hexagonal WSi2 (space group P6222, #180), V_Si[0] center, 27-atom simulation cell
functional: DFT-PBE
mean outward displacement of first-shell atoms from the defect site: -0.041 Å
largest displacement of a host atom: 0.193 Å

(001)-oriented MoHfN2O2 surface (space group C2/m, #12), thickness t = 13.0 Å
functional: DFT-r2SCAN
mean nearest-neighbour distance: 1.879 Å
distance between the top and bottom atomic planes of the slab: 13.22 Å
closest atom–atom distance: 1.680 Å